Simulation summary

WTaCo3Ir (R3m) was studied in MACE-MPA-0 (machine-learned potential) (remark: without LO-TO splitting), where its highest-frequency Γ mode without LO–TO splitting equals 355 cm^-1.
Within HSE12s+SOC, Ba2Pd6GeAs (R-3m) is found to have a computed E_gap of 0.00 eV.
Within DFT (r2SCAN), CrV3P4 (Pm) is found to have a density of states N(E) averaged over approximately E_F ± 0.2 eV of 0.514 states/eV per atom.
Within PET-MAD-S 1.6 (machine-learned potential), SrSb4 (P2_1/c) is found to have a lowest zone-center optical phonon frequency (negative if imaginary) of 28.50 cm^-1.
KScO2 (P6_3/mmc) (pressure: 10 GPa) was studied in hybrid DFT (HSE06), where its unit-cell parameter a equals 3.144 Å, its unit-cell parameter c equals 11.87 Å, its ρ_calc equals 3.793 g/cm³, its average nearest-neighbor distance equals 2.239 Å and its mean distance between the scandium site and the 6 closest atoms equals 2.113 Å. As measured, KScO2 (α-NaFeO2 type, R-3m) at ambient pressure has a density of 3.46 g/cm³ (powder).
Within DFT (PBEsol), In3VO7 (R3m) is found to have a volume per atom of 14.8 Å³/atom.
BaSCl (C2/m) was studied in GLLB-SC, where its electron band mass equals 1.04 m₀.
Zr5FeZn4 (P4/mmm) was studied in DFT (LDA), where its lowest zone-center optical phonon frequency (negative if imaginary) equals 35.66 cm^-1.